Q: What does DFT-HSE06 give for Sr2SnO4 (space group Cmce)?
A: The static dielectric constant κ is 20.0.

Task: estimate the DFT-r2SCAN result for orthorhombic Sr2Au3Zn2 (space group Cmcm, #63).
Answer: K0 63 GPa

Q: What does DFT-r2SCAN give for zinc-blende CoO (space group F-43m)?
A: The total magnetic moment per atom is 0.00 Bohr magnetons per atom.

Q: What does Boltzmann equation in the hybrid HSE06, with Cs's mass set to 300 give for tetragonal Cs2ZnSnTe4 (space group I-42m, #121) (temperature: 300, grain: 20, mass of: Cs, mass: 300.0)?
A: The proportion of lattice thermal conductivity due to interband phonon tunnelling at 300 K (Boltzmann transport, HSE06, modified mass for one element) is 7.59 %, the 4ph share of the total scattering rate of heat-carrying phonons at 300 K (HSE06 phonon BTE, mass substitution on one element) is 17.3 %, the phonon mean free path at 50% cumulative lattice thermal conductivity at 300 K (BTE, HSE06, one element's mass changed) is 6.3 nm, the κ_lat(300 K) along the a axis from the BTE with HSE06 force constants and mass substitution on one element is 0.32 W/mK, the b-axis lattice thermal conductivity κ_lat at 300 K with mass substitution on one element (HSE06, phonon BTE) is 0.32 W/mK and the κph parallel to c at 300 K from the Peierls–Boltzmann equation at the HSE06 level, with one element assigned a different mass is 1.33 W/mK.

Task: estimate the r2SCAN+rVV10 result for a tetragonal lead(II) squarate(100) slab (space group I4/mcm, #140).
Answer: IP 5.88 eV

Q: What does DFT-r2SCAN give for orthorhombic LaTi2O5 (space group Pmmn, #59)?
A: The calculated Eg (direct) is 0.05 eV.

Q: What does r2SCAN+rVV10 give for a rhombohedral HgCdTe2(11-20) slab (space group R3m, #160)?
A: The IP is 5.26 eV.

Task: estimate the r2SCAN+DMFT at 600 K with a fixed double counting, paramagnetic, with an assumed rate for phonons result for monoclinic Fe8Ga2Sn (space group C2/m, #12).
Answer: electrical resistivity at 600 K from dynamical mean-field theory 154 uOhm cm and thermopower S (DMFT, PM phase, 600 K) -2 μV/K